Simulation summary

1. silicon(IV) sulfide (No. 194): HSE06+D3(BJ) (remark: doubtful: it includes the strain energy of another functional's geometry) energy relative to the P6322 phase 196.9 meV per atom